First-principles data

According to HSE, rhombohedral CuK$_{5}$Sb$_{2}$ in R$\bar{3}$m has a theoretical least direct gap of 1.56 eV and a theoretical band gap with spin-orbit coupling of 1.25 eV.